Computed values

## AlN [P63mc], ordered alloy with Y on 1 of 6 Al sites, wurtzite structure, neutral Al5YN6 cell of symmetry P31m, in shear on (10-10) along [-12-10], other stresses relaxed
r2SCAN results
volume change (at 21% shear strain): -1.5 %
volume change (at 24.5% shear strain): -2.1 %
volume change (at 28% shear strain): -3.0 %
volume change (at 31.5% shear strain): -4.0 %

## InP [F-43m], under a constant hydrostatic tension of 2 GPa, in tension along [100], other stresses relaxed, stress and strain counted from the hydrostatic state
r2SCAN results
volume change (at 15% tensile strain): 6.5 %
volume change (at 17.5% tensile strain): 8.0 %
volume change (at 20% tensile strain): 9.6 %
volume change (at 22.5% tensile strain): 11.2 %
volume change (at 25% tensile strain): 13.0 %
volume change (at 27.5% tensile strain): 14.8 %

## Si [Fd-3m], in tension along [210], other stresses relaxed
r2SCAN results
volume change (at 15% tensile strain): 7.7 %
volume change (at 17.5% tensile strain): 8.6 %
volume change (at 20% tensile strain): 9.1 %
volume change (at 22.5% tensile strain): 8.5 %
volume change (at 25% tensile strain): 7.7 %

## germanium (Ge) [Fd-3m], in shear on (111) along [-1-12], other stresses relaxed
r2SCAN results
remark: past the first instability in r2SCAN
volume change (at 24.5% shear strain): 0.6 %
volume change (at 26.2% shear strain): 0.6 %
volume change (at 28% shear strain): 0.6 %

## titanium disilicide (TiSi2) [Fddd], C54 structure, axes b < a < c, in tension along [010], other stresses relaxed
r2SCAN results
volume change (at 15% tensile strain): 12.2 %
volume change (at 17.5% tensile strain): 14.2 %
volume change (at 20% tensile strain): 16.0 %
volume change (at 22.5% tensile strain): 17.7 %

## nickel monoaluminide (NiAl) [Pm-3m], in shear on (123) along [-1-11], other stresses relaxed
r2SCAN results
volume change (at 21% shear strain): 0.8 %
volume change (at 24.5% shear strain): 1.0 %
volume change (at 28% shear strain): 1.2 %
volume change (at 29.8% shear strain): 1.3 %
volume change (at 31.5% shear strain): 1.4 %
volume change (at 35% shear strain): 1.5 %

## elemental tantalum (Ta) [Im-3m], in shear on (110) along [1-11], other stresses relaxed
r2SCAN results
remark: the structure may change to another form before the highest stress
volume change (at 12.2% shear strain): 0.4 %
volume change (at 14% shear strain): 0.6 %
volume change (at 17.5% shear strain): 0.9 %
volume change (at 21% shear strain): 1.3 %
volume change (at 22.8% shear strain): 1.4 %
volume change (at 24.5% shear strain): 1.5 %

## elemental rhodium (Rh) [Fm-3m], in uniaxial strain normal to (100), lateral lattice held
r2SCAN results
remark: run without spin, though a magnetic state lies lower at the highest stress; past the first instability in r2SCAN
volume change (at 12% tensile strain): 12.0 %
volume change (at 15% tensile strain): 15.0 %
volume change (at 18% tensile strain): 18.0 %
volume change (at 21% tensile strain): 21.0 %
volume change (at 24% tensile strain): 24.0 %
volume change (at 27% tensile strain): 27.0 %